When the (116) surface of MnSn4 (space group I4/mmm) is calculated with r²SCAN+rVV10, the surface energy is 0.81 J/m2.
We ran DFT-r2SCAN on the (0001) surface plane of TlScS2 (space group P63/mmc, No. 194) and found that its surface energy is 0.17 J/m2.
When the (114) surface of Zn3MnS4 (space group P-4m2) is calculated with DFT-r2SCAN, the surface energy is 0.57 J/m2.
We ran r²SCAN+rVV10 on the (021) surface of GaAlTe3 (space group Cc) and found that its surface energy is 0.49 J/m2.
We ran r²SCAN+rVV10 on the (01-15) surface of CdGaSbS (space group R3m) (remark: may be polar) and found that its surface energy is 0.77 J/m2.
We ran r²SCAN+rVV10 on the (11-1) surface plane of InTeS (space group P21/c, No. 14) and found that its surface energy is 0.36 J/m2.
We ran DFT-r2SCAN on the (10-11) surface of ZrNiGa (space group P-62c) (no spin) and found that its surface energy is 2.00 J/m2.
When the (211) surface plane of half-Heusler LiInGe is calculated with DFT-r2SCAN, the surface energy is 0.82 J/m2.
We ran DFT-r2SCAN on the (116) surface plane of ZnIn2SnP4 (space group I-4, No. 82) (remark: may be polar) and found that its surface energy is 0.93 J/m2.
When the (110) surface plane of Hg3BeSe4 (space group I-42m, No. 121) is calculated with r²SCAN+rVV10, the surface energy is 0.38 J/m2.
We ran DFT-r2SCAN on the (010) surface of Sc2Ti3Si4 (space group Pnma) and found that its surface energy is 1.73 J/m2.
We ran DFT-r2SCAN on the (11-2) surface plane of CuCdGaS3 (space group Cm, No. 8) and found that its surface energy is 0.54 J/m2.
When the (001) surface plane of Zr2Al3 (space group Fdd2, No. 43) is calculated with DFT-r2SCAN, the surface energy is 2.06 J/m2.
We ran DFT-r2SCAN on the (10-11) surface plane of SrBi2O6 (space group P-31m, No. 162) and found that its surface energy is 0.78 J/m2.
When the (001) surface of Ta3NiB3 (space group Cmcm) (no spin) is calculated with DFT-r2SCAN, the surface energy is 3.42 J/m2.
We ran r²SCAN+U on the (10-1) surface plane of Ni2O(SO4) (space group C2/m, No. 12) and found that its surface energy is 0.66 J/m2.
We ran DFT-r2SCAN on the (130) surface plane of Zr2ZnIn3 (space group Cmmm, No. 65) and found that its surface energy is 1.37 J/m2.
We ran DFT-r2SCAN on the (100) surface of sulvanite Cu3VS4 (space group P-43m) and found that its surface energy is 0.56 J/m2.
When the (10-12) surface plane of TiAuAl (space group P63/mmc, No. 194) is calculated with DFT-r2SCAN, the surface energy is 1.52 J/m2.
We ran DFT-r2SCAN on the (01-12) surface of Sr3MgTa2O9 (space group P-3m1) and found that its surface energy is 1.16 J/m2.
We ran r²SCAN+rVV10 on the (10-2) surface plane of YSb3S6 (space group P21/m, No. 11) and found that its surface energy is 0.30 J/m2.
When the (312) surface plane of α-RbN3 is calculated with r²SCAN+rVV10, the surface energy is 0.33 J/m2.
When the (210) surface plane of Sr2Sn (space group Pnma, No. 62) is calculated with DFT-r2SCAN, the surface energy is 0.62 J/m2.
We ran DFT-r2SCAN on the (112) surface plane of Al4C2SeS (space group I-4, No. 82) and found that its surface energy is 1.44 J/m2.
When the (211) surface plane of C15 NaPt2 (space group Fd-3m, No. 227) is calculated with DFT-r2SCAN, the surface energy is 1.42 J/m2.
When the (11-2) surface of FeCo6 (space group C2/m) is calculated with DFT-r2SCAN, the surface energy is 2.50 J/m2.
When the (10-12) surface plane of SrAuP (space group P63/mmc, No. 194) is calculated with r²SCAN+rVV10, the surface energy is 0.90 J/m2.
When the (10-2) surface of Ni2V4O9 (space group Cc) is calculated with DFT-r2SCAN, the surface energy is 1.21 J/m2.
We ran DFT-r2SCAN on the (11-20) surface plane of benitoite-type BaZrSi3O9 and found that its surface energy is 1.45 J/m2.
When the (101) surface plane of PON9 (space group P21/c, No. 14) is calculated with r²SCAN+rVV10, the surface energy is 0.15 J/m2.
We ran DFT-r2SCAN on the (112) surface plane of BaPd2Sb2 (space group P4/nmm, No. 129) and found that its surface energy is 0.63 J/m2.
We ran DFT-r2SCAN on the (001) surface plane of BaCa2Ti2O7 (space group I4/mmm, No. 139) and found that its surface energy is 0.94 J/m2.